DFT results

Crystal	Space group	Case	Theory	Density of states within about 0.2 eV of the Fermi level [states/eV per atom]	Spin polarisation near the Fermi level [%]	Largest spin moment on one atom [μB]
FeTaS4	P-6m2, #187	biaxially strained by +1.5% in the (0001) plane	WC	0.662	-17.52	1.541